According to PBE0-D3(BJ)//ωB97X-D3(BJ), gaseous OsS⁺ (sextet, cation of: osmium monosulfide) (remark: the doublet is spin-contaminated, so the true gap may differ much; a ground state's spin is unsure) has an electronic energy of the doublet relative to the sextet of 0.66 eV.
At the B2GP-PLYP-D3(BJ)//ωB97X-D3(BJ) level, gaseous Mo(OAc)2⁻ (sextet, anion of: bis(acetato)molybdenum) (remark: the doublet is spin-contaminated, so the true gap may differ much; a ground state's spin is unsure) shows an electronic energy of the doublet relative to the sextet of 0.58 eV.